compound & space group & system & method & remark & result \\
\hline
Nb$_2$O$_5$ glass & - & reaction Nb-O + NH3 → Nb-NH2 + H-O of one molecule with one Nb-O bond, one representative site, d(Nb–O) = 2 Å, ∠Nb–O–Nb = 148°, attacked Nb bound to 6 O, leaving O to 2 Nb & r2SCAN+rVV10 & not checked against measurements; a learned potential made the glass; other bonds change too; the search is unsure in glasses with a metal & encounter complex energy relative to the infinitely separated molecule and glass -0.98 eV \\
fluorine-passivated α-Al$_2$O$_3$(0001) with 10.2 fluorine atoms per nm² & - & reaction Al(acac)* + F* + Sn(acac)2(g) → Al(acac)2* + SnF(acac)(g) at a top Al atom (originally bonded to 3 F and 3 O), rebuilt surface, 1.37 nm² simulation cell & RPBE//r2SCAN+rVV10 & not checked against measurements; crowded by its periodic images; the surface has many rebuilt forms, and lower ones may exist & reaction energy of the ligand's uptake 0.28 eV \\
aqueous conversion of [NbO(H3SiO4)2(OH)(H2O)2] (distorted octahedral, singlet, ligand bound by 2 O, protonated at O ×6) to [NbO(H3SiO4)2(OH)(H2O)] (square pyramidal, singlet, ligand bound by 2 O, protonated at O ×6) & - & balanced by liquid water; ligand, in any protonation state: silicate & ωB97M-V/SMD//B3LYP-D4 with no outer waters & not checked against measurements & standard Gibbs energy change at 25 °C 7.2 kJ/mol \\
gas-phase ligand exchange Pt(MeCp)Me3 + SiCl$_4$ = Pt(MeCp)Me2Cl + SiCl$_3$CH$_3$ & - & - & ωB97M-V//ωB97X-D3(BJ) & not checked against measurements; part of the path wasn't followed, so the barrier may be higher & enthalpy barrier at 298 K with respect to the free reactants on the singlet potential energy surface 165.6 kJ/mol \\
CF$_2$ adsorbed on fluorinated anatase TiO$_2$(001) with 4.7 terminal F per nm² & - & coverage 0.78 per nm², reacted: split into CF (on O and Ti) and F (on Ti), 1 C-F bond opened & rev-vdW-DF2//r2SCAN+rVV10 & not checked against measurements; the real surface's reconstruction is left out; other products may be lower & adsorption energy with surface reaction, referenced to the gas-phase molecule (exothermic negative) -1.89 eV \\
product complex of the gas-phase ligand exchange Ru(CH3)Cp(CO)2 + AlCl3 → RuCpCl(CO)2 + Al(CH3)Cl2 & - & singlet state & ωB97X-D3(BJ) & - & ruthenium–carbon distance for the bond that the reaction cleaves 4.50 Å; MBO of the Ru–C bond that breaks in the reaction 0.00; aluminum–chlorine distance for the bond that the reaction cleaves 2.31 Å; MBO of the Al–Cl bond that breaks in the reaction 0.61; Ru–Cl separation for the bond created by the reaction 2.41 Å; Mayer bond order (MBO) of the Ru–Cl bond created during the reaction 0.67 \\
ordered Hf$_{0.5}$Zr$_{0.5}$O$_2$ & #7 & $\mathrm{H_{i}}$–$\mathrm{Y_{Zr}}$ pair, polar orthorhombic phase, Hf and Zr in alternate (001) planes, charge -2, atom: O with 2 Hf at 2.06 to 2.32 Å, 1 Zr at 2.21 Å, 1 Y at 2.22 Å and 3 O at 2.41 to 2.59 Å, 2.2 Å from the defect & HSE06 ΔSCF on r2SCAN geometries & such values missed their lab check & O 1s core-level shift relative to the same site in the perfect crystal -0.46 eV; O 1s binding energy minus its site-averaged value in the defect-free lattice -0.70 eV \\
YAG (Y3Al5O12) & Ia-3d & Sc on Al's site, on the 16a site with 6 O neighbours at a mean 1.92 Å & DFT-r2SCAN & - & Bader charge of the Sc atom in charge state 0 2.11 e \\
a-InGaZnO$_4$ obtained at a quenching rate of 3 K ps⁻¹ & - & Ga atom (bonded to 6 O; 3.79 Å from the defect) at interstitial H (charge +1; as a hydroxyl; nearest metals In at 2.6 Å, In at 2.6 Å, In at 2.6 Å, Zn at 2.7 Å and Zn at 3.0 Å) & LAK on r2SCAN geometries & such values missed their lab check; a learned potential made the glass & ⁷¹Ga quadrupolar coupling constant C_Q 15.4 MHz \\
gas-phase dissociative electron attachment e⁻ + Co(acac)(C2H4) → Co(C2H4) + acac⁻ & - & acac: acetylacetonato & r2SCAN-D4//ωB97X-D3(BJ) & not checked against measurements; a ground state's spin is unsure & thermochemical onset at 0 K 2.06 eV \\
titanium trialuminide & #139 & migration of the P interstitial, pathway passes through substitutional P on the Al site, with the Al atom kicked out & DFT-r2SCAN & not checked against measurements & 3D migration energy barrier E$_m$ without zero-point correction 1.49 eV; zero-point-corrected energy barrier to three-dimensional migration 1.48 eV \\
WN & Pm-3m & Br trapped at a vacancy of N, Br next to 4 W and 8 N, including the vacancy's formation, Br taken from Br2 gas, removed N referred to the pure element & RPBE on rescaled r2SCAN geometries & not checked against measurements; the small cell strains the trapped impurity, raising its energy & solution energy without ZPE correction 5.18 eV; heat of solution with the ZPE correction calculated in r2SCAN 5.22 eV \\
α-cristobalite SiO2(101) with 4.9 NH2 per nm² & - & etch step (*O)3SiF + HCl(g) → (*O)2SiClF + *OH (HCl breaking the Si-O back bond), 1.63 nm² cell & HSE06-D3(BJ)//r2SCAN+rVV10 with a ωB97M-V cluster correction & not checked against measurements; the surface is metastable, as it has a lower form & reaction energy ΔE$_r$ (product relative to isolated reactants) 0.69 eV \\
monoclinic hafnium dioxide & #14 & $\mathrm{V_{O}}$–$\mathrm{S_{O}}$ pair, lowest formation energy configuration for each q & DFT-r2SCAN & the supercell may bias an open shell's anisotropy; not checked against measurements & biaxial strain coefficient of the formation energy ((001) plane, tensile strain positive) in charge state +1, Fermi energy at the valence-band maximum -191 meV/%; formation energy strain slope, uniaxial tension ∥ [100], q = +1, E$_F$ − E$_{VBM}$ = 0 -15 meV/% \\
Si(OH)$_3$-Ge(SiH$_3$)$_3$ + H$_2$O$_2$ reaction in water (Si–Ge bond oxidation, cluster model of SiGe) & - & 3 extra explicit H2O, [etchant] = 1 M, multistep oxidation pathway & ωB97M-V/SMD//B3LYP-D4 & this method missed its lab check & electronic energy of the entrance-channel complex relative to the separated-reactant asymptote -48.6 kJ/mol; E$_{el}$(TS1) − E$_{el}$(separated reactants) for Si–O bond formation with H transfer 8.8 kJ/mol; electronic energy of the adduct intermediate relative to the separated reactants 2.0 kJ/mol; electronic energy of the second transition state relative to the separated reactants (Ge-O forms, Si-Ge breaks, O-O breaks and 2 H transfers) 22.5 kJ/mol; electronic energy of the exit-channel complex relative to the separated-reactant asymptote -501.3 kJ/mol \\
O vacancy near the amorphous ZrO$_2$/amorphous Al$_2$O$_3$ interface & - & d = 4.1 Å from interface 1 into a-Al$_2$O$_3$, local coordination 3 × Al & HISS & one site in one model; shallow levels aren't counted; a nearby site is lower; a lower state of another sort isn't counted; includes a wider rearrangement of the stack; a lower structure may be missing & q(E$_F$ = E$_{VBM}$), a-ZrO$_2$ 2 e; q(E$_F$ = E$_{CBM}$), a-ZrO$_2$ 0.00 e \\
OH-terminated 4H-SiC(0001), one OH per outermost Si atom & - & ordered monolayer of the aminosilane C15H36N2Si (O-H* + R-SiMe2(NMe2) → O-SiMe2R* + HNMe2, R = 11-aminoundecyl), areal density 2.44 nm⁻², 1-molecule supercell & optB88-vdW on rev-vdW-DF2 geometries & not checked against measurements; on the hexagonally stacked one of this polytype's two terraces & reaction energy per molecule relative to the uncoated surface and gas-phase molecules (negative = favorable) -1.38 eV \\
wolfram & #229 & N occupying an interstitial site at a ⟨100⟩ dislocation of edge character, b = ⟨100⟩, line direction ⟨011⟩, slip plane (011), defect spacing of 8.9 Å along the line & r2SCAN on PBEsol geometries & this method missed its lab check & dislocation binding energy E$_b$ (E$_b$ > 0 means attraction) 3.40 eV \\
additional rhodium atom in the amorphous Al$_2$SiO$_5$ matrix & - & q = 0, average of the lowest-energy sites of the cells & r2SCAN+rVV10 on r2SCAN geometries & not checked against measurements; a learned potential made the glass & formation energy in the Rh-rich limit (bulk Rh reference) 2.91 eV; solution energy referenced to the isolated Rh atom -2.88 eV \\
titanium & #194 & migration of the Cl interstitial, slowest axis ∥ [001] & r2SCAN + harmonic transition-state theory & not checked against measurements & log10 of the diffusion coefficient in m²/s at 100 °C -26.9; log10 of the diffusion coefficient in m²/s at 400 °C -17.5; log10 of the diffusion coefficient in m²/s at 800 °C -13.1; diffusion activation energy Q (from the slope of the Arrhenius plot at 400 °C) 1.57 eV; common logarithm of the diffusion frequency factor D₀ in m²/s at 400 °C -5.7 \\
aqueous-phase scission of the zirconium–oxygen bond in Zr(OH)$_3$-OZr(OH)$_3$ (a molecular model for ZrO$_2$) by HF & - & no extra explicit waters, [etchant] = 1 mol/L, route where the incoming group first coordinates the metal & ωB97M-V/SMD//B3LYP-D4 & this method missed its lab check; the metal has fewer neighbors than in many solids, so may react far more easily than its film; the metal may hold too few waters; ωB97M-V's barriers on metals are below measured ones; forms with a further bridge, which can be much lower, were left out & Gibbs energy of activation at 25 °C taken as the largest increase from the reactants or any preceding minimum 64.6 kJ/mol; lg(k/s⁻¹) per bond from Eyring theory at 25 °C and c(etchant) = 1 mol/L 1.5 \\
C-type (bixbyite) Y$_2$O$_3$(111) without adsorbates & - & S atom (in C2H5S; bonded to C, and to 3 Y of the surface) of reacted EtSH (split into C2H5S (on Y) and H (on O)), adsorbed at an areal density of 0.52/nm² & r2SCAN on r2SCAN+rVV10 geometries & other products may be lower & S Bader charge (ground state) -0.80 e; final-state partial charge on S from Bader analysis, including the charge of the core hole -0.42 e; Bader electrons gained by the adsorbate upon core-hole creation (overestimates the charge transfer) 0.23 \\
amorphous In-Ga-Zn oxide (In:Ga:Zn = 2:1:2) & - & Zn atom (bonded to 4 O; 3.96 Å from the defect) at an O vacancy with one H 3.5 Å away (charge -1; as H on metal; the missing O was bonded to 2 In and 1 Zn; the metals nearest to the vacant site are In at 1.6 Å, Zn at 1.7 Å, Zn at 1.8 Å, In at 3.6 Å and Zn at 4.0 Å) & DFT-r2SCAN & such values missed their lab check; a learned potential made the glass; metals trap two of the electrons, and in HSE06 such forms are almost never as stable as charge +1 & nuclear quadrupole coupling constant C_Q of ⁶⁷Zn 19.0 MHz; electric field gradient asymmetry parameter 0.54 \\
additional yttrium atom in the amorphous Ta$_3$N$_5$ matrix & - & E$_F$ = E$_{CBM}$ − E$_g$/2 & HSE06 on r2SCAN geometries & not checked against measurements; a learned potential made the glass & lowest-energy charge state 3 e \\